| Formula | Symmetry | Case | Functional | Calculated Eg^dir [eV] |
|---|---|---|---|---|
| WMo₂S₆ | Cm | +1.5% biaxial strain in the (001) plane | PBE0@PBE | 1.804 |